Computed values

The (F_{O} + H_{i}) complex in α-tin monoxide (charge 0, C2 symmetry, nearly C2v) was studied in HSE06 at r²SCAN's lattice, where its interatomic distance d_H–Sn from the defect H, averaged over 2 adjacent Sn atoms equals 1.935 Å and its interatomic distance d_F–Sn from the defect F, averaged over 2 adjacent Sn atoms equals 2.146 Å.